[r2SCAN+rVV10] La₄RhTe₃ (lanthanum rhodium telluride) [P2/c, no. 13]: formation energy = -1.5 eV per atom